DFT results

* amorphous In-Ga-Zn-O (In:Ga:Zn = 3:2:1), O atom (bonded to 2 In and 2 Ga at 1.85 to 2.22 Å), quenched sample no. 4, free of defects: LAK on r2SCAN geometries (remark: such values missed their lab check; a learned potential made the glass) oxygen-17 quadrupolar coupling C_Q 2.32 MHz
* a-Ga-Zn-O (cation ratio Ga:Zn = 2:1), O atom (bonded to 3 Ga; 3.46 Å from the defect) at interstitial H (charge -1; as a hydroxyl; nearest metals Ga at 2.4 Å, Zn at 2.5 Å, Zn at 2.7 Å, Ga at 3.2 Å and Ga at 3.2 Å): DFT (r2SCAN) (remark: such values missed their lab check; a learned potential made the glass; metals trap two of the electrons) oxygen-17 quadrupolar coupling C_Q 5.21 MHz, η (EFG) 0.42
* amorphous In-Ga-Zn oxide (In:Ga:Zn = 2:1:3), O atom (bonded to 2 In and 1 Ga at 1.83 to 2.09 Å), defect-free, quenched sample 7: r2SCAN with semicore states (remark: such values missed their lab check; a learned potential made the glass) oxygen-17 quadrupolar coupling C_Q 3.94 MHz
* a-In-Zn-O (cation ratio In:Zn = 1:2), O atom (bonded to 2 In and 2 Zn; 3.13 Å from the defect) at an O vacancy with one H 2.9 Å away (charge -1; as H on metal; the missing O was bonded to 4 Zn; the metals nearest to the vacant site are Zn at 1.5 Å, Zn at 1.6 Å, Zn at 1.8 Å, Zn at 2.3 Å and Zn at 3.2 Å): DFT (r2SCAN) (remark: such values missed their lab check; a learned potential made the glass; it may ionize in a larger cell; metals trap two of the electrons, and in HSE06 such forms are almost never as stable as charge +1) oxygen-17 quadrupolar coupling C_Q -1.48 MHz, η (EFG) 0.44
* a-Ga-Zn-O (cation ratio Ga:Zn = 1:1), O atom (bonded to 2 Ga and 1 Zn at 1.81 to 1.95 Å) (the higher in coupling of 2 such), quenched sample no. 7, free of defects: LAK on r2SCAN geometries (remark: such values missed their lab check; a learned potential made the glass) oxygen-17 quadrupolar coupling C_Q 4.75 MHz
* amorphous In-Ga oxide (In:Ga = 1:1), O atom (bonded to 2 In and 2 Ga at 1.89 to 2.31 Å), defect-free, quenched sample 8: LAK on r2SCAN geometries (remark: such values missed their lab check; a learned potential made the glass; the sign means little, as η is near 1) oxygen-17 quadrupolar coupling C_Q 2.90 MHz
* amorphous In-Ga-Zn-O (In:Ga:Zn = 2:3:1), O atom (bonded to 2 In and 1 Ga; 2.21 Å from the defect) at an O vacancy (charge +2; the missing O was bonded to 1 In and 2 Ga; nearest metals Ga at 2.3 Å, Ga at 2.4 Å, In at 2.6 Å, Zn at 2.8 Å and Ga at 3.1 Å): LAK on r2SCAN geometries (remark: such values missed their lab check; a learned potential made the glass; includes a lasting rearrangement of the glass) oxygen-17 quadrupolar coupling C_Q 4.24 MHz
* amorphous In-Ga-Zn-O (In:Ga:Zn = 3:1:1), O atom (bonded to 1 In and 2 Ga; 3.64 Å from the defect) at interstitial H (charge -1; as a hydroxyl; nearest metals Ga at 2.4 Å, Ga at 2.4 Å, In at 3.0 Å, In at 3.0 Å and Zn at 3.3 Å): LAK on r2SCAN geometries (remark: such values missed their lab check; a learned potential made the glass; metals trap two of the electrons, and in HSE06 such forms are almost never as stable as charge +1; includes a lasting rearrangement of the glass) oxygen-17 quadrupolar coupling C_Q 5.33 MHz
* a-In-Ga-O (cation ratio In:Ga = 1:5), O atom (bonded to 3 In and 1 Ga; 2.79 Å from the defect) at an O vacancy holding two H (charge 0; as two H on metals; the missing O was bonded to 1 In and 2 Ga; nearest metals Ga at 2.0 Å, In at 2.0 Å, Ga at 2.4 Å, Ga at 3.0 Å and Ga at 3.2 Å): HSE06 on r2SCAN geometries (remark: such values missed their lab check; a learned potential made the glass) oxygen-17 quadrupolar coupling C_Q 3.40 MHz
* amorphous In-Ga oxide (In:Ga = 2:1), O atom (bonded to 2 In and 1 Ga at 1.90 to 2.14 Å), defect-free, quenched sample 5: r2SCAN with semicore states (remark: such values missed their lab check; a learned potential made the glass) oxygen-17 quadrupolar coupling C_Q 5.62 MHz
* a-In-Ga-O (cation ratio In:Ga = 1:2), O atom (bonded to 1 In and 2 Ga; 3.05 Å from the defect) at an O vacancy (charge 0; the missing O was bonded to 1 In and 2 Ga; nearest metals In at 1.6 Å, Ga at 1.7 Å, Ga at 2.4 Å, Ga at 3.2 Å and Ga at 3.7 Å): DFT (r2SCAN) (remark: such values missed their lab check; a learned potential made the glass) oxygen-17 quadrupolar coupling C_Q 5.83 MHz, η (EFG) 0.56
* a-Ga-Zn-O (cation ratio Ga:Zn = 5:1), O atom (bonded to 1 Ga and 2 Zn; 3.99 Å from the defect) at interstitial H (charge +1; as a hydroxyl; nearest metals Ga at 2.4 Å, Ga at 2.5 Å, Ga at 2.5 Å, Zn at 3.0 Å and Ga at 3.1 Å): HSE06 on r2SCAN geometries (remark: such values missed their lab check; a learned potential made the glass) oxygen-17 quadrupolar coupling C_Q 4.75 MHz